Calculated properties

[DFT (PBEsol)] hydroxylated (101) face of α-cristobalite SiO₂ with 4.9 OH nm⁻² present as single silanols, band of the Mo-O stretch of O bonded to Mo (one mode per cell) at the reacting site after the step O-H* + MoOCl4 → O-MoOCl3* + HCl, cell area 1.6 nm² (remark: such values missed their lab check in r2SCAN+rVV10; the product may have lower forms): harmonic wavenumber = 1038 cm-1
[rev-vdW-DF2] Si(111), with one H on each top Si atom, band of the antisymmetric C-H stretch of CH3 bonded to C (6 modes per cell) at the reacting site after the step Si-H* + Hf(NEtMe)4 → Si-Hf(NEtMe)3* + HNEtMe, 1.2 nm² cell (remark: the product may have lower forms): harmonic wavenumber (intensity-weighted mean) = 3006 cm-1